Computed values

transition state of the gas-phase oxygen transfer Ir(Me-amd)(CO) + N2O → IrO(Me-amd)(CO) + N2, singlet path; Me-amd: N,N'-dimethylacetamidinate by ωB97X-D3(BJ) -> length of the breaking N–O bond 1.67 Å, MBO(N–O) for the breaking bond 0.47, forming Ir–O bond length 2.01 Å, MBO of the forming Ir–O bond 0.96